Task: estimate the one-shot HSE06 on r2SCAN+rVV10 orbitals and geometries result for a vacuum-separated Hf0.5Zr0.5O2 (-101) slab containing 16 cation layers and constructed from the monoclinic structure (space group P21/c) (bare, with alternating planes of hafnium and zirconium) (remark: not checked against measurements).
Answer: surface energy (mean of both faces) 1.40 J/m² and energy relative to the bulk monoclinic (P21/c) phase 191.1 meV per cation

Q: What does r2SCAN+rVV10 give for a free-standing (-101) film of 8 cation layers cut from monoclinic (P21/c) ZrO2 (with 3 H2O taken up on each face per 35 Å² cell) (remark: this method missed its lab check)?
A: The surface energy (mean of both faces, relative to the crystal and free H2O at 0 K) is -0.28 J/m² and the energy change from the bare film (per H2O taken up, negative if favorable) is -1.424 eV.

Task: estimate the r2SCAN on r2SCAN+rVV10 geometries result for a vacuum-separated HfO2 (010) slab containing 6 cation layers and constructed from the monoclinic structure (space group P21/c) (2 HCl(ads) per side per cell, cell area 26 Å²) (remark: not checked against measurements).
Answer: surface energy (mean of both faces, relative to the crystal and free HCl at 0 K) -0.07 J/m², energy relative to the bulk monoclinic (P21/c) phase and free HCl at 0 K -19.0 meV per cation and energy change from the bare film (per HCl taken up, negative if favorable) -1.343 eV